Simulation summary

TiB2 (space group P6/mmm), dissolved W, rich limits set by the pure elements or spontaneous vacancies, ignoring other compounds | r2SCAN (remark: this method missed its lab check; may not be converged with the cell's size; this route is in doubt) | equilibrium activation energy for diffusion by the Ti vacancy mechanism, relative to its most stable site (Ti-rich limit) 12.36 eV | equilibrium Ea for Ti-vacancy-assisted diffusion from the ground-state site, B-rich 9.00 eV
Ti5Si3 (space group P63/mcm, No. 193), Ag dissolved, rich limits from the elemental reference phases or the onset of spontaneous vacancy formation, neglecting secondary compound phases | PBEsol on r2SCAN geometries (remark: the same calculation in r2SCAN missed its lab check) | equilibrium activation energy for diffusion by the Ti vacancy mechanism, relative to its most stable site (Ti-rich limit) 6.61 eV | equilibrium Ea for Ti-vacancy-assisted diffusion from the ground-state site, Si-rich 4.19 eV
Ti2N (space group P42/mnm), dissolved Au, rich limits set by the pure elements or spontaneous vacancies, ignoring other compounds | RPBE on r2SCAN geometries (remark: the same calculation in r2SCAN missed its lab check; this route is in doubt) | equilibrium activation energy for diffusion by the Ti vacancy mechanism, relative to its most stable site (Ti-rich limit) 4.29 eV | equilibrium Ea for Ti-vacancy-assisted diffusion from the ground-state site, N-rich 2.50 eV
TiC (space group Fm-3m, No. 225), W dissolved, rich limits from the elemental reference phases or the onset of spontaneous vacancy formation, neglecting secondary compound phases | optB86b-vdW on r2SCAN geometries (remark: the same calculation in r2SCAN missed its lab check; this route is in doubt) | equilibrium activation energy for diffusion by the Ti vacancy mechanism, relative to its most stable site (Ti-rich limit) 10.59 eV | equilibrium Ea for Ti-vacancy-assisted diffusion from the ground-state site, C-rich 9.72 eV